We ran r2SCAN meta-GGA on Ir1 Sb1 Sc1 (space group F-43m) and found that its number of 5p electrons per antimony atom in filled states is 3.6 and its band center ε_5p − EF of occupied Sb states is -3.44 eV. We ran r2SCAN+rVV10 on C₁₂H₁₂AgK₅N₂O₂₂S₄ (space group P-1) and found that its average Bader volume per S atom is 5.0 Å3. We ran r2SCAN meta-GGA on Cu1 Pb1 Se3 Tm1 (space group Pnma) and found that its mean atomic volume is 23.8 A^3/atom. When Ba2PdAu3Ge4 (space group P-4m2) is calculated with r2SCAN meta-GGA, the E_f is -0.56 eV/atom. When Ti3V2Ga3 (space group P63/mcm) is calculated with r2SCAN meta-GGA, the mean atomic volume is 15.5 A^3/atom. We ran r2SCAN meta-GGA on In7 Si1 Sr2 (space group P-4m2) and found that its Vzz at the Sr nucleus is 0.75 ×10²¹ V/m², its EFG asymmetry parameter η at the Sr site is 0.62, its magnitude of e²qQ/h at the Sr site is 5.50 MHz, its highest zero-field quadrupole resonance frequency of the Sr nuclei is 0.888 MHz, its Vzz at the Si nucleus is -3.49 ×10²¹ V/m² and its EFG asymmetry parameter η at the Si site is 0.00. We ran r2SCAN meta-GGA on Cr2 Na2 Se6 Ti1 (space group C2/m) and found that its net magnetic moment μ is 0.55 μB/atom. We ran r2SCAN+rVV10 on Sc3 Te4 (space group Pbam) and found that its first-neighbor distance r(Sc–Te) is 2.90 Å. We ran r2SCAN meta-GGA on Cl1 Li5 S2 (space group P2₁/c) and found that its average Bader volume per Li atom is 3.6 Å3, its average Bader volume per S atom is 39.2 Å3 and its average Bader volume per Cl atom is 34.4 Å3. We ran r2SCAN meta-GGA on Pd4 Sn2 Sr1 (space group P4₂/mnm) and found that its mean atomic volume is 20.1 A^3/atom. When Ga3 Ir1 La3 Pt2 (space group P-62m) is calculated with r2SCAN meta-GGA, the imaginary part of the interband dielectric function at 3 eV is 12 and the imaginary part of the interband dielectric function at 5 eV is 9.5. When C₂H₂Cl₂N₂PbS₂ (space group P2₁2₁2₁) is calculated with r2SCAN+rVV10, the number of 6s electrons per lead atom in filled states is 2.0, the centre of gravity of the occupied Pb 6s states with respect to the top of the valence band is -6.18 eV, the number of 6p electrons per lead atom in filled states is 1.1, the centre of gravity of the occupied Pb 6p states with respect to the top of the valence band is -2.83 eV, the number of 2p electrons per carbon atom in filled states is 2.4 and the centre of gravity of the occupied C 2p states with respect to the top of the valence band is -5.64 eV. We ran r2SCAN meta-GGA on Co2 Fe1 Ti8 (space group C2/m) and found that its wavelength at the reflectance minimum is 650 nm and its dip reflectivity R_dip is 55 %. We ran r2SCAN+rVV10 shifted to the HSE06 gap on Br3 Cl1 Rb2 Sn1 (space group Immm) and found that its long-wavelength limit of the optical refractive index n∞ is 2.06, its high-frequency dielectric constant is 4.24, its index of refraction n for 589 nm light is 2.12, its long-wavelength refractive-index anisotropy is 0.376, its birefringence at 589 nm is 0.260 and its photon energy hν at the 1 per micron onset of direct absorption is 1.58 eV. We ran r2SCAN+U shifted to the HSE06 gap on MoP2O7 (space group P21/c) and found that its theoretical offset of the absorption onset above the band gap is 0.03 eV, its photon energy hν at the 10 per micron onset of direct absorption is 2.29 eV, its absorption coefficient at 589 nm from direct transitions is 2.2 per μm and its theoretical maximum power conversion efficiency of a 0.5 μm thick solar cell from direct absorption is 15.7 %. When Al5 Ba1 Cu1 Pd1 (space group Imm2) is calculated with r2SCAN meta-GGA, the unscreened plasma energy of the conduction electrons is 4.95 eV, the lowest of the three principal unscreened plasma energies is 4.35 eV, the lowest plasmon frequency is 12.70 eV, the total solar absorptance of an opaque surface is 39 %, the luminous transmittance T_lum for a 10 nm thin film is 19 % and the bandwidth of hyperbolic dispersion is 0.00 eV.